Calculated properties

[r²SCAN+rVV10] Cs3Pm2TbSe6 [C2/m]: DOS effective mass md* of the conduction band = 1.2 m0, Nc at 300 K = 3.3e+19 cm^-3, energy separation between the two lowest conduction bands = 0.48 eV, hole mass = 0.80 m0, m*_DOS,h = 1.5 m0, Nv at 300 K = 4.5e+19 cm^-3
[r²SCAN+rVV10] Nb3SIBr6 [P3m1]: DOS effective mass md* of the conduction band = 7.4 m0, Nc at 300 K = 5.1e+20 cm^-3, energy separation between the two lowest conduction bands = 0.67 eV, hole mass = 6.8 m0, m*_DOS,h = 13 m0, Nv at 300 K = 1.2e+21 cm^-3